Computed values

Task: estimate the MACE-MPA-0 (machine-learned potential) result for Sb_Ge (site 3 of 3) in SnSi4C2Ge3 in Cm (1-in-9 replacement) (remark: doubtful: it relaxed to a cell whose proportions differ from the given one's by over 8%).
Answer: energy of substitution 0.24 eV

Q: What does PET-MAD-S 1.6+D3(BJ) (machine-learned potential) give for Te_As (site 3 of 3) in ordered AlP0.4As0.6 in Cm (1-in-9 replacement)?
A: The energy of substitution is 0.47 eV.

Q: What does DFT-LDA give for Br substituting for S (site 2 of 4) in W3MoS8 in Pmm2 (1 in 16) (remark: doubtful: it includes the strain energy of another functional's geometry)?
A: The energy of substitution is 1.64 eV.

Q: What does MACE-MPA-0+D3(BJ) (machine-learned potential) give for O_N (site 2 of 4) in ordered Ge1.5Si1.5N4 in C2 (1-in-16 replacement)?
A: The energy of substitution is -1.83 eV.

Task: estimate the DFT-LDA result for Se_As in ordered AlP0.5As0.5 in P-4m2 (1-in-8 replacement).
Answer: energy of substitution 0.17 eV

Task: estimate the r²SCAN result for K substituting for Rb in Rb in Im-3m (1 in 32).
Answer: energy of substitution 0.02 eV

Q: What does GGA-PBE give for Be_B in BP in I-4m2 (1-in-16 doping, with +1.5% equibiaxial strain parallel to (001)) (remark: doubtful)?
A: The energy of substitution is 0.98 eV.

Q: What does GGA-PBEsol give for In substituting for Cd in zinc-blende CdSe in F-43m (1 in 16)?
A: The energy of substitution is 0.64 eV.